DFT (r2SCAN) predicts that AgCdF4 (space group I4/mcm, #140) has a magnetic moment of 0.00 μB/atom. r2SCAN+U predicts that Ba4Fe4O9 (space group Pmmm) (remark: the magnetic order is undecided) has a site magnetic moment (max.) of 3.95 Bohr magnetons, a saturation magnetic polarisation Js of 0.00 T, a magnitude of the spin polarization at the Fermi level of 94 % and an energetic preference for ferromagnetism over the lowest-lying alternative ordering of -42 meV per magnetic atom.